DFT results

Formula & Space group & Case & Theory & Remark & Result & measured \\
\hline
layered hexagonal (held flat) AlN with Mg on 25% of the cation sites and Ta on 12.5% of the cation sites & - & clamped to the wurtzite phase's (0001) plane at -2% biaxial strain, one quasi-random Al30Mg12Ta6N48 cell & r2SCAN+rVV10 & not checked against measurements & cell parameter a 3.153 angstrom; lattice constant c 4.581 angstrom & - \\
(Be, H) co-doped rutile TiO₂ (1 Ti-site Be and 2 interstitial H in 16 f.u.) & - & lowest arrangement found, stress-free, space group P1, the ideal rutile cell's axes a ≤ b & DFT-PBEsol & not checked against measurements; the rutile cell is partly reconstructed; the rutile cell can't hold a distortion that may lower it & lattice parameter along the a axis 4.596 angstrom; lattice parameter b 4.651 angstrom; lattice parameter c 2.931 angstrom; Vf.u. 31.33 Å^3; maximum deviation of the cell angles from 90° 0.2 ° & - \\
perovskite-phase BaTiO₃ & - & (001) film at 0% biaxial strain, space group R3m, pseudocubic axes a ≤ b & DFT-PBEsol & not checked against measurements & lattice parameter along the a axis 3.990 angstrom; lattice parameter b 3.990 angstrom; lattice parameter c 3.991 angstrom; Vf.u. 63.53 Å^3; avg. ∠M–X–M (X = anion linking MX₆ octahedra) 172.5 °; maximum deviation of the cell angles from 90° 0.1 ° & - \\
lutetium-doped AlN, rocksalt phase, doping level 4.17% of cation sites & - & stress-free, one quasi-random Al46Lu2N48 cell & DFT-r2SCAN & not checked against measurements & cell parameter a 4.080 angstrom & - \\
trigonal SiO₂ & No. 152 & α-quartz structure & RPBE & - & unit-cell edge length a 5.098 angstrom; lattice parameter c 5.579 angstrom & - \\
polar o-phase (Pca21) HfO₂ containing uncompensated O vacancies at a site concentration of 3.12% & - & (001) film at -2% biaxial strain, Hf32O62 cell & r2SCAN+rVV10 & not checked against measurements & cell parameter a 5.126 angstrom; lattice constant b 4.915 angstrom; lattice constant c 5.094 angstrom & - \\
rutile polymorph of TiO₂ & - & (101) film strained 50% of the way to the lattice of SnO2, space group P1, the ideal rutile cell's axes & r2SCAN+rVV10 & not checked against measurements; its symmetry isn't settled & lattice parameter along the a axis 4.659 angstrom; lattice parameter b 4.665 angstrom; lattice parameter c 2.940 angstrom; Vf.u. 31.94 Å^3; maximum deviation of the cell angles from 90° 1.8 ° & - \\
LaMg2Pd & Cmcm & axes a < c < b & DFT-r2SCAN & - & unit-cell edge length a 4.352 angstrom; lattice parameter b 10.482 angstrom; lattice parameter c 8.344 angstrom & - \\
wurtzite GaN doped with 16.7% La on the cation sites & - & (0001) film at -3% biaxial strain, one quasi-random Ga40La8N48 cell & DFT-PBEsol & not checked against measurements & cell parameter a 3.217 angstrom; lattice constant c 5.451 angstrom & - \\
Al₀.₇₅Sc₀.₂₅N:Y (16.7 cat%), layered hexagonal structure with the layers fixed flat & - & clamped to the wurtzite phase's (0001) plane at -2% biaxial strain, one quasi-random Al28Sc12Y8N48 cell & DFT (LDA) & not checked against measurements & cell parameter a 3.268 angstrom; lattice constant c 4.571 angstrom & - \\
D022 Al₃Ti & No. 139 & - & DFT-r2SCAN & - & unit-cell edge length a 3.825 angstrom; lattice parameter c 8.561 angstrom & a = 3.85, c = 8.6 Å (TiAl3 type (DO22)) \\
planar-constrained hexagonal h-GaN with 8.33% of the cations replaced by Zn and 8.33% by Si & - & stress-free, one quasi-random Ga40Zn4Si4N48 cell & DFT-PBEsol & not checked against measurements & cell parameter a 3.297 angstrom; lattice constant c 4.668 angstrom & - \\
wurtzite GaN doped with 8.33% La on the cation sites & - & (0001) film at 0% biaxial strain, one quasi-random Ga44La4N48 cell & DFT-r2SCAN & not checked against measurements & cell parameter a 3.256 angstrom; lattice constant c 5.260 angstrom & - \\
Lu/Nb co-substituted Pca2₁ HfO₂ (Lu on 3.12% of cation sites, Nb on 3.12% of cation sites) & - & stress-free, one quasi-random Hf30LuNbO64 cell & DFT-r2SCAN & not checked against measurements & cell parameter a 5.251 angstrom; lattice constant b 5.032 angstrom; lattice constant c 5.063 angstrom & - \\
layered-hexagonal AlN with zero layer buckling imposed & - & clamped to the wurtzite phase's (0001) plane at -2% biaxial strain & DFT-r2SCAN & not checked against measurements & cell parameter a 3.045 angstrom; lattice constant c 4.525 angstrom & - \\
planar-constrained hexagonal h-AlN with 4.17% of the cations replaced by Ca and 4.17% by Zr & - & stress-free, one quasi-random Al44Ca2Zr2N48 cell & r2SCAN+rVV10 & not checked against measurements & cell parameter a 3.339 angstrom; lattice constant c 4.208 angstrom & - \\